Calculated properties

- largely disordered TlZn on amorphous ZrO2 with 7 O/nm² between them: DFT-r2SCAN (remark: a learned potential made the glass; this method failed its lab check) WF_eff 4.786 eV
- RhPb/ZnO(0001) interface: DFT-r2SCAN interfacial energy 1.09 J/m2